First-principles data

Task: estimate the optB88-vdW//r2SCAN+rVV10 result for the reaction CCTBA → Co2(CO)6* + C6H10* (CCTBA = dicobalt hexacarbonyl tert-butylacetylene) on clean (0001) facet of Ru (surface cell area 1.01 nm²) (remark: not checked against measurements; other bonds change too).
Answer: ΔE_rxn (separated reactants → adsorbed products, surface annealed) -6.28 eV

Task: estimate the optB88-vdW//r2SCAN+rVV10 result for the reaction O-H* + Mo(NtBu)2(NMe2)2 → O-Mo(NtBu)(NHtBu)(NMe2)2* (Mo(NtBu)2(NMe2)2 = bis(tert-butylimido)bis(dimethylamido)molybdenum) on amorphous TiO2 with 4.1 OH per nm² (1.46 nm² cell) (remark: not checked against measurements; one patch of a glass that a learned potential made).
Answer: energy of the adsorbed products relative to the separated reactants -2.41 eV

Task: estimate the RPBE//rev-vdW-DF2 result for the reaction CH2C(CH2)OH* → CH2C(CH)OH* + H* on Ir(111) (remark: not checked against measurements).
Answer: energy of reaction with all species adsorbed separately -0.03 eV

Q: What does RPBE//rev-vdW-DF2 give for the reaction Al(N(CH3)2)2* + TiF4* → Al(N(CH3)2)2F* + TiF3* on Al-terminated Al3Ti(110) (remark: this method puts whole depositions too far uphill)?
A: The energy of reaction with all species adsorbed separately is 0.39 eV.

Q: What does r2SCAN+rVV10 give for the reaction O-Zr(C5H5)(NMe2)2* + H → O-Zr(C5H5)(NMe2)(NMeCH2)* + H2 (hydrogen abstraction by a radical; following O-H* + ZrCp(NMe2)3 → O-Zr(C5H5)(NMe2)2* + HNMe2; the grafted Zr is bonded to one O of the surface) on α-cristobalite SiO2(101) with 4.9 single silanols per nm² (1.63 nm² cell) (remark: not checked against measurements)?
A: The net energy change from isolated reactants to isolated products is -0.74 eV, the reaction energy ΔE_r before product desorption, referenced to the separated reactants is -0.78 eV and the desorption energy of the gas-phase product is 0.05 eV.

Q: What does r2SCAN+rVV10 give for the reaction O-H* + HfCp2Cl2 → O-Hf(C5H5)2Cl* + HCl (HfCp2Cl2 = dichlorobis(cyclopentadienyl)hafnium) at a full inhibitor layer of butanethiol (bound by BuSH + OH* → C4H9S* + H2O; 3.3 per nm²), less one molecule per cell, on amorphous HfO2 with 6.7 OH per nm² (1.19 nm² cell) (remark: not checked against measurements; one patch of a glass that a learned potential made)?
A: The E(separated products) − E(separated reactants) is -0.08 eV.

Task: estimate the r2SCAN+rVV10//rev-vdW-DF2 result for the splitting of surface-bound SiCl2N(C(CH3)(NCH3))(CH3) into surface-bound SiClN(C(CH3)(NCH3))(CH3) and one Cl adatom on the NiSi2(111) slab terminated by silicon (remark: not checked against measurements).
Answer: energy of reaction with all species adsorbed separately -0.29 eV

Q: What does RPBE//rev-vdW-DF2 give for the reaction iPr-amd* → CH3CH(CH3)NCCH3* + CH3CH(CH3)N* on Ni/Si-terminated NiSi(111) (iPr-amd: N,N'-diisopropylacetamidinate) (remark: not checked against measurements)?
A: The energy of reaction with all species adsorbed separately is -0.96 eV.

Q: What does RPBE//rev-vdW-DF2 give for the reaction CoH(a) → Co(a) + H(a) on CoAl(110) with a mixed Al/Co termination (remark: this method puts whole depositions too far uphill; may include the slab's own magnetism; the program warned about an electronic state)?
A: The energy of reaction with all species adsorbed separately is -0.46 eV.

Task: estimate the RPBE//r2SCAN+rVV10 result for the reaction O-H* + HfCl4 → O-HfCl3* + HCl on native-oxide model for ruthenium consisting of a disordered RuO2 layer on Ru(0001) with 3.8 OH per square nanometre (surface cell area 1.57 nm²) (remark: not checked against measurements; its electronic state is in doubt; one patch of a glass that a learned potential made).
Answer: energy of the adsorbed products relative to the separated reactants 0.94 eV, E(separated products) − E(separated reactants) 0.84 eV and desorption energy of the gaseous by-product -0.09 eV

Q: What does r2SCAN+rVV10 give for the reaction Mo(NMe2)4 → C8H23MoN4* + H* (by C-H scission; Mo(NMe2)4 = tetrakis(dimethylamido)molybdenum) at a full inhibitor layer of acetylacetone (enol) (bound by Hacac → C5H7O2* + ½ H2; 3.3 per nm²) on clean (110) facet of Mo (surface cell area 1.54 nm²) (remark: not checked against measurements; a product has no bond to the surface, and might desorb)?
A: The energy of the adsorbed products relative to the separated reactants is 0.16 eV.

Q: What does rev-vdW-DF2 give for the reaction AlH(N(CH3)3)* → Al(N(CH3)3)* + H* on Al-terminated Al3Ta(110) (remark: this method puts whole depositions too far uphill)?
A: The energy of reaction with all species adsorbed separately is 0.46 eV.

Q: What does r2SCAN+rVV10//rev-vdW-DF2 give for the step in which adsorbed CHC(O)CHC(C)O and adsorbed O react to give adsorbed CC(O)CHC(C)O and adsorbed OH on Rh(211) (remark: not checked against measurements; the slab's lower magnetic state isn't used)?
A: The energy of reaction with all species adsorbed separately is -0.79 eV.

Task: estimate the rev-vdW-DF2//r2SCAN+rVV10 result for the reaction [C2H3O2]* + HfCp(NMe2)3 → NMe2* + [C2H3O2]Hf(C5H5)(NMe2)2 (HfCp(NMe2)3 = (cyclopentadienyl)tris(dimethylamido)hafnium) at a full inhibitor layer of acetic acid (bound by AcOH + NH2* → C2H3O2* + NH3; 4.3 per nm²), less one molecule per cell, on a-Si3N4 slab terminated by NH2 (4.3 nm⁻²) and NH (4.3 nm⁻²) (surface cell area 1.16 nm²) (remark: not checked against measurements; its edge-sharing tetrahedra may be unusually reactive; one patch of a glass that a learned potential made; the separated products may be too high; the slab has a lower form).
Answer: E(separated products) − E(separated reactants) -0.86 eV

Q: What does rev-vdW-DF2 give for the reaction Co(Me-amd)* → Co* + Me-amd* on Co/Si-terminated CoSi(100) (Me-amd: N,N'-dimethylacetamidinate) (remark: this method puts whole depositions too far uphill)?
A: The energy of reaction with all species adsorbed separately is 0.34 eV.

Task: estimate the optB88-vdW//rev-vdW-DF2 result for SiCl2N(CH3)2* dissociation into SiClN(CH3)2* and Cl* on the Si-terminated C49-TiSi2(021) surface (a < c < b) (remark: not checked against measurements).
Answer: energy of reaction with all species adsorbed separately -0.58 eV